First-principles data

When MgInGaHfO6 (space group R3) is calculated with DFT-PBEsol, the mean electronic dielectric constant ε$_∞$ is 4.438, the direction-averaged n(0) is 2.107 and the signed birefringence (n$_ε$ − n$_ω$) is -0.054.
When TiZrSr$_2$O$_6$ (space group Pm) is calculated with AM05, the mean electronic dielectric constant ε$_∞$ is 3.410 and the direction-averaged n(0) is 1.847.
When half-Heusler PdTiGe is calculated with DFT-r2SCAN (remark: doubtful), the mean electronic dielectric constant ε$_∞$ is 20.07 and the direction-averaged n(0) is 4.480.
When Al$_2$MgGeO$_6$ (space group R3) (at the lattice parameters of MgAl$_2$SnO$_6$) is calculated with EV93, the mean electronic dielectric constant ε$_∞$ is 3.441, the direction-averaged n(0) is 1.855 and the signed birefringence (n$_ε$ − n$_ω$) is -0.034.
We ran r²SCAN+D3(BJ) on NaCdPO4 (space group I-4) (-3% biaxial strain in the (100) plane) and found that its mean electronic dielectric constant ε$_∞$ is 2.485 and its direction-averaged n(0) is 1.576.
When GaCs$_2$Cl$_5$ (space group I4mm) (at the lattice parameters of Cs$_2$InCl$_5$) is calculated with HLE16, the mean electronic dielectric constant ε$_∞$ is 2.094, the direction-averaged n(0) is 1.447 and the signed birefringence (n$_ε$ − n$_ω$) is -0.033.
We ran DFT-PBEsol on Bi$_3$Rh$_4$Zr$_4$Sb (space group P-43m) (remark: doubtful) and found that its mean electronic dielectric constant ε$_∞$ is 18.12 and its direction-averaged n(0) is 4.257.
When AuSr$_2$O$_2$I (space group R-3m) is calculated with DFT-r2SCAN, the mean electronic dielectric constant ε$_∞$ is 3.909, the direction-averaged n(0) is 1.977 and the signed birefringence (n$_ε$ − n$_ω$) is 0.030.
When Mg$_3$NSb (space group Pm-3m) (at 10 GPa) is calculated with DFT-PBEsol (remark: doubtful), the mean electronic dielectric constant ε$_∞$ is 15.44 and the direction-averaged n(0) is 3.929.
We ran r²SCAN+D3(BJ) on hafnium germanate (space group I4$_1$/amd) and found that its mean electronic dielectric constant ε$_∞$ is 3.990, its direction-averaged n(0) is 1.998 and its signed birefringence (n$_ε$ − n$_ω$) is 0.102.
When Zn$_5$SeTe$_4$ (space group Imm2) is calculated with DFT-PBEsol (remark: doubtful), the mean electronic dielectric constant ε$_∞$ is 8.861, the isotropic average of the lattice thermal conductivity tensor at room temperature is 10.77 W/mK, the isotropic average of the lattice thermal conductivity tensor at room temperature in the absence of isotopic disorder is 11.07 W/mK and the direction-averaged n(0) is 2.977.
We ran HLE16 on ScC$_3$O$_6$H$_3$ (space group R3m) and found that its mean electronic dielectric constant ε$_∞$ is 3.405, its direction-averaged n(0) is 1.845 and its signed birefringence (n$_ε$ − n$_ω$) is -0.082.
When magnesium orthogermanate (space group Cmc2$_1$) is calculated with DFT-r2SCAN, the mean electronic dielectric constant ε$_∞$ is 3.391 and the direction-averaged n(0) is 1.841. As measured, Mg2GeO4 (spinel, Fd-3m) has a refractive index of 1.768 (at 589 nm).
When monoclinic Sb2SeSTe (space group Cc, no. 9) is calculated with DFT-PBEsol (remark: doubtful), the mean electronic dielectric constant ε$_∞$ is 19.27 and the direction-averaged n(0) is 4.390.
When BiCaNa (space group F-43m) is calculated with DFT-PBEsol (remark: doubtful), the mean electronic dielectric constant ε$_∞$ is 8.100, the isotropic average of the lattice thermal conductivity tensor at room temperature is 4.599 W/mK, the isotropic average of the lattice thermal conductivity tensor at room temperature in the absence of isotopic disorder is 4.629 W/mK and the direction-averaged n(0) is 2.846.
We ran GAM on Cs$_4$Br$_3$I (space group Cmmm) and found that its mean electronic dielectric constant ε$_∞$ is 2.620 and its direction-averaged n(0) is 1.619.
When AuNaGeSe$_2$ (space group P2/c) is calculated with DFT-r2SCAN, the mean electronic dielectric constant ε$_∞$ is 8.005 and the direction-averaged n(0) is 2.829.
When rock-salt magnesium telluride (at 0.5 GPa) is calculated with DFT-PBEsol, the mean electronic dielectric constant ε$_∞$ is 9.103, the isotropic average of the lattice thermal conductivity tensor at room temperature is 6.066 W/mK, the isotropic average of the lattice thermal conductivity tensor at room temperature in the absence of isotopic disorder is 6.199 W/mK, the direction-averaged n(0) is 3.017 and the signed birefringence (n$_ε$ − n$_ω$) is 0.000.
We ran r²SCAN+D3(BJ)-ATM on SnSi$_3$Ge$_2$N$_8$ (space group Pm) and found that its mean electronic dielectric constant ε$_∞$ is 4.545 and its direction-averaged n(0) is 2.132.
We ran DFT-r2SCAN on Sr$_5$Se$_4$Te (space group I4/m) and found that its mean electronic dielectric constant ε$_∞$ is 4.832, its direction-averaged n(0) is 2.198 and its signed birefringence (n$_ε$ − n$_ω$) is 0.000.
We ran r²SCAN+D3(BJ)-ATM on Na$_2$KPOS$_3$ (space group Cm) (+3% (001) biaxial strain) and found that its mean electronic dielectric constant ε$_∞$ is 3.223 and its direction-averaged n(0) is 1.795.
When BeInAlSeS3 (space group P1) is calculated with DFT-PBEsol, the mean electronic dielectric constant ε$_∞$ is 6.083 and the direction-averaged n(0) is 2.466.
We ran DFT (LDA) on K$_3$F$_2$Br (space group Immm) and found that its mean electronic dielectric constant ε$_∞$ is 2.276 and its direction-averaged n(0) is 1.509.
We ran DFT-PBEsol on AlGa3Se6 (space group P1) (remark: doubtful) and found that its mean electronic dielectric constant ε$_∞$ is 7.692 and its direction-averaged n(0) is 2.773.
We ran r²SCAN+D3(BJ)-ATM on TiS$_2$Br$_2$ (space group C2/m) (remark: doubtful) and found that its mean electronic dielectric constant ε$_∞$ is 5.889 and its direction-averaged n(0) is 2.427.
When CdNa$_2$GeSeS$_3$ (space group Cm) is calculated with DFT-r2SCAN, the mean electronic dielectric constant ε$_∞$ is 5.131 and the direction-averaged n(0) is 2.265.
When Na$_2$FrAsSe$_4$ (space group I-42m) (at the lattice parameters of FrNa$_2$AsS$_4$) is calculated with DFT-r2SCAN, the mean electronic dielectric constant ε$_∞$ is 4.460 and the direction-averaged n(0) is 2.112.
We ran AK13 on Pt$_2$KSe$_3$ (space group R-3m) (at the lattice parameters of RbPt$_2$Se$_3$) and found that its mean electronic dielectric constant ε$_∞$ is 7.265 and its direction-averaged n(0) is 2.695.
When AcCsSe$_2$ (space group R-3m) is calculated with DFT-r2SCAN, the mean electronic dielectric constant ε$_∞$ is 4.451, the direction-averaged n(0) is 2.110 and the signed birefringence (n$_ε$ − n$_ω$) is -0.168.
When HfK$_2$F$_4$BrCl (space group Cm) (at 6 GPa) is calculated with EV93, the mean electronic dielectric constant ε$_∞$ is 2.644 and the direction-averaged n(0) is 1.626.
When Na2PdPtP2S8 (space group Fmmm) is calculated with DFT-r2SCAN, the mean electronic dielectric constant ε$_∞$ is 5.097 and the direction-averaged n(0) is 2.258.
When Zn$_2$AlSbSO$_5$ (space group P1) is calculated with DFT-PBEsol (remark: doubtful), the mean electronic dielectric constant ε$_∞$ is 5.479 and the direction-averaged n(0) is 2.341.